Crystal	Space group	System	Functional	Remark	Result
AgNiSn2	P-3m1, no. 164	-	DFT-PBE	-	volume per atom 20.4 Å3/atom
SrGa2In2	Imm2	-	DFT (LDA)	-	average DOS within approximately ±0.2 eV of the Fermi level 0.313 states/eV per atom
Ba2SiGeF12	C2/m	-	PET-MAD-S 1.6 (machine-learned potential)	without LO-TO splitting	highest Γ-point phonon frequency 767 cm-1
WNbCSi	R3m, no. 160	-	MACE-MPA-0 (machine-learned potential)	-	lowest optical phonon frequency at Γ (imaginary shown as negative) 96.93 cm-1
CdZnSSe	Pmm2, no. 25	biaxial ε_∥ = +1.5%, (100) plane	DFT-PBEsol	-	volume per atom 23.9 Å3/atom
L11 PtPd	R-3m	-	MS2	-	calculated bandgap energy 0.00 eV
TiWAl6	Cmmm, no. 65	-	DFT-PBEsol	-	ΔE_f -0.29 eV per atom
NbSiC2	R3m	-	PET-MAD-S 1.6 (machine-learned potential)	-	bulk modulus B_0 198 GPa